monoclinic NiPS3 (space group C2/m) by DFT-LDA (remark: in its own antiferromagnetic order) → net spin moment 0.00 μB/atom
delta-MoN (space group P63mc) by r2SCAN+D3 → net spin moment 0.00 μB/atom
Cu2NiSn (space group Fm-3m) by GGA-PBEsol → net spin moment 0.00 μB/atom
Cr2GeC MAX phase (space group P63/mmc) by r²SCAN (remark: in its own antiferromagnetic order) → net spin moment 0.00 μB/atom
GaV4S8 (space group F-43m) by optB86b-vdW → net spin moment 0.08 μB/atom; vs measured: saturation moment per atom 0.062 μB
L12 ScPt3 (space group Pm-3m) by vdW-DF-cx → net spin moment 0.00 μB/atom
hcp Dy by GGA-PBEsol (remark: 4f moments left out) → net spin moment 0.00 μB/atom; vs measured: saturation moment per atom 10.1 μB (0 K)
BaFe2Se3 (space group Pnma) by vdW-DF2 (remark: in its own antiferromagnetic order) → net spin moment 0.00 μB/atom
GdFe3(BO3)4 (space group R32) by revPBE (remark: in its own antiferromagnetic order) → net spin moment 0.00 μB/atom
cubic FeAl2O4 (space group Fd-3m) by AM05 (remark: in its own antiferromagnetic order) → net spin moment 0.00 μB/atom
Ni by r2SCANh → net spin moment 0.81 μB/atom; vs measured: saturation moment per atom 0.616 μB (extrapolated to 0 K)
hexagonal ScOs2 (space group P63/mmc) by MS2 → net spin moment 0.00 μB/atom
B2 RuAl (space group Pm-3m) by vdW-DF2 → net spin moment 0.00 μB/atom
awaruite (FeNi3) by r2SCANh → net spin moment 1.48 μB/atom; vs measured: saturation moment per atom 1.2 μB (Cu3Au type, 0 K, ordered state)
Sc5Pb3 (space group P63/mcm) by RPBE → net spin moment 0.00 μB/atom
orthorhombic Eu3In2P4 (space group Pnnm) by r²SCAN → net spin moment 2.33 μB/atom